Simulation summary

- amorphous SiO2 (4.1 F nm⁻²), etch step (*O)SiF3 + F(g) → *O• + SiF4(g) (F• breaking the last Si-O back bond, from the Si side; once the site has reacted with 2 HF), one Si at the site coordinated before the step to F at 1.56, 1.57 and 1.57 Å and O at 1.60 Å, 1.45 nm² simulation cell: rev-vdW-DF2//r²SCAN+rVV10 (remark: not checked against measurements; one patch of a glass that a learned potential made; one site of one small amorphous model; the surface is metastable, as it has a lower form) pre-reaction adsorption energy, negative for a bound state -0.16 eV, reaction energy at infinite separation of both reactants and products -0.76 eV, reaction energy from the separated reactants to the adsorbed products, before desorption -1.13 eV, energy of the desorbed gaseous product relative to its adsorbed state 0.37 eV
- bare (-111) surface of monoclinic HfO2, reaction SiH(NMe2)3 → SiH(NMe2)2* + NMe2* (dissociative adsorption), 1.31 nm² supercell: rev-vdW-DF2//r²SCAN+rVV10 (remark: not checked against measurements) adsorption energy prior to reaction, negative for binding -1.53 eV, reaction energy ΔE, separated reactants → product -1.68 eV, energy of the product at the best site found, relative to the separated reactants -2.29 eV
- (0001) surface of β-Si3N4 terminated by NH2 (6.0 nm⁻²) and NH (6.0 nm⁻²), etch step (*N)2(*NH)Si(OCH3) + HCl(g) → (*N)2(*NH)SiCl + CH3OH(g) (HCl replacing OCH3), cell area 1.50 nm²: HSE06-D3(BJ)//r²SCAN+rVV10 with a ωB97M-V cluster correction (remark: not checked against measurements; a proton is already shared or passed in the adsorbed state) pre-reaction adsorption energy (negative = favorable) -0.99 eV
- Si(110), with one H on each top Si atom, etch step (*Si)(*SiH)2Si(OCH3) + H2O(g) → (*Si)(*SiH)Si(OCH3)(OH) + *SiH2 (H2O breaking the Si-Si chain bond), 1.25 nm² cell: rev-vdW-DF2//r²SCAN+rVV10 (remark: not checked against measurements) pre-reaction adsorption energy (negative = favorable) -0.19 eV, ΔE (separated reactants → product) 0.37 eV, product energy relative to the separated reactants at the best site found 0.29 eV
- fluorine-terminated α-phase Al2O3(1-102), terminal F 8.2 nm⁻², bridging F 8.2 nm⁻², etch step *AlF + *O + HCl(g) → *AlF-Cl + *O-H (HCl splitting its H-Cl bond), at a site with one Al that starts bonded to O at 1.83, O at 1.85, O at 1.88, O at 1.94, O at 2.00 and F at 1.93 Å, 1.22 nm² cell: RPBE//r²SCAN+rVV10 (remark: not checked against measurements; the surface is metastable, as it has a lower form) pre-reaction adsorption energy (negative = favorable) 0.07 eV
- clean InN (11-20), reaction Al(CH3)3(g) → Al(CH3)2* + CH3* (dissociative adsorption; Al(CH3)2 goes to the N atom and CH3 to the In atom) at two bonded surface atoms (bare In and bare N), 1.40 nm² supercell: rev-vdW-DF2//r²SCAN+rVV10 (remark: not checked against measurements) adsorption energy prior to reaction, negative for binding -2.31 eV, reaction energy ΔE, separated reactants → product -2.21 eV
- clean Ge(111)-(2×2) adatom reconstruction, reaction GeH3C4H9(g) → GeH2C4H9* + H* (dissociative adsorption; GeH2C4H9 goes to the Ge adatom and H to the Ge rest atom) at an adatom and the nearest rest atom (bare Ge and bare Ge), 1.66 nm² supercell: r²SCAN+rVV10 (remark: not checked against measurements) adsorption energy prior to reaction, negative for binding -0.49 eV, reaction energy ΔE, separated reactants → product -1.27 eV
- clean TiN(100), reaction NH3 → NH2* + H* (dissociative adsorption), 1.16 nm² supercell: RPBE//r²SCAN+rVV10 (remark: not checked against measurements; its electronic state is in doubt) adsorption energy prior to reaction, negative for binding -0.37 eV, reaction energy ΔE, separated reactants → product 0.66 eV, energy of the product at the best site found, relative to the separated reactants 0.32 eV
- diamond(100)-(2×1), with one H on each dimer atom, etch step (*C)2(*CH)CH + H(g) → (*C)2CH2 + *CH• (H• breaking the C-C dimer bond), 1.01 nm² cell: r²SCAN+rVV10 (remark: not checked against measurements) pre-reaction adsorption energy, negative for a bound state -0.09 eV, ΔE_rxn (separated reactants → product) -0.85 eV
- six-coordinate site of α-AlF3(01-12), ligand transfer F* + Si(CH3)3(NMe2) → NMe2* + SiF(CH3)3, which hands NMe2 to a top Al atom (originally bonded to 6 F), 1.92 nm² supercell: ωB97M-V//r²SCAN+rVV10 (remark: not checked against measurements) pre-reaction adsorption energy, negative for a bound state -1.56 eV, reaction energy at infinite separation of both reactants and products 0.28 eV, reaction energy from the separated reactants to the adsorbed products, before desorption -1.36 eV, energy of the desorbed gaseous product relative to its adsorbed state 1.64 eV, reaction energy from the separated reactants to the separated products, in the surface's lowest form found 0.08 eV
- clean GaAs (110), reaction AsH2C(CH3)3(g) → AsHC(CH3)3* + H* (dissociative adsorption; AsHC(CH3)3 goes to the Ga atom and H to the As atom) at two bonded surface atoms (bare Ga and bare As), 1.35 nm² supercell: RPBE//r²SCAN+rVV10 (remark: not checked against measurements) adsorption energy prior to reaction, negative for binding -0.07 eV, reaction energy ΔE, separated reactants → product 0.13 eV
- otherwise H-covered 3C-SiC(001)-2×1, reaction Si2H6(g) → SiH3* + SiH3* (dissociative adsorption) at the two atoms of one dimer (bare Si and bare Si), 1.52 nm² cell: HSE06-D3(BJ)//r²SCAN+rVV10 (remark: not checked against measurements) adsorption energy prior to reaction, negative for binding -0.89 eV, reaction energy ΔE, separated reactants → product -3.45 eV